[PBEsol on HSE06 geometries] B4 zinc oxide, Mg-vacancy pair (Mg_Zn–V_Zn), charge 0, spin 1, about C1 symmetry, nucleus: Zn with 4 O at 1.93 to 2.01 Å, 2.01 Å from the atom with the most spin (remark: the isotropic part lacks core polarization): ⁶⁷Zn isotropic hyperfine interaction A_iso = -7.24 MHz, b(⁶⁷Zn) (hyperfine convention A∥ = a + 2b) = 1.13 MHz
[r2SCAN on HSE06 geometries] IGZO (InGaZnO4) in #10, Mg-Zn pair (Mg_Zn–Zn_Ga), Ga and Zn ordered in rows, charge 0, spin 1/2, about C1 symmetry, nucleus: Zn with 4 O at 1.94 to 1.99 Å, part of the defect, 2.54 Å from the atom with the most spin (remark: the isotropic part lacks core polarization): ⁶⁷Zn isotropic hyperfine interaction A_iso = -19.3 MHz, b(⁶⁷Zn) (hyperfine convention A∥ = a + 2b) = 3.86 MHz